When hydrogen replacing oxygen in sapphire (Al2O3) (charge state -2, 1 unpaired electron, off-center H, resembling a vacancy-interstitial pair) is calculated with HSE06 hybrid DFT, the H–O distance for the 2nd nearest O atom among the neighbors of H and of its initial site is 2.16 Å, the H–O stretching force constant for the 2nd nearest O atom among the neighbors of H and of its initial site is 3.4 eV/Å², the interatomic distance from H to its 3rd nearest O among the neighbours of H and of its original site is 2.34 Å, the longitudinal spring constant between hydrogen and its 3rd nearest oxygen atom among the neighbors of its relaxed and initial positions is 1.7 eV/Å², the interatomic distance from H to its 3rd nearest Al among the neighbours of H and of its original site is 2.49 Å and the longitudinal spring constant between hydrogen and its 3rd nearest aluminum atom among the neighbors of its relaxed and initial positions is 0.2 eV/Å².